Simulation summary

crystal	symmetry	functional	remark	energy of mixing from LaO2 and YO2 in the Amm2 structure [meV/atom]
La$_{3}$YO$_{8}$	Cm	r2SCAN0	doubtful: it includes the strain energy of another functional's geometry	-1.114